Computed values

formula  space group  case  theory  average nearest-neighbor outward relaxation at the defect site [Å]  maximum atomic displacement in the host lattice [Å]
MgAgSb  I-4m2  neutral vacancy on the Mg sublattice (VMg), (001)-oriented, in-plane biaxial strain of +1.2%, supercell size 24 atoms  PBEsol  -0.070  0.070
Fe2CoNi5  Pmmm  neutral antisite Fe on the Co sublattice (FeCo), simulation box of 32 atoms  PBE  0.010  0.024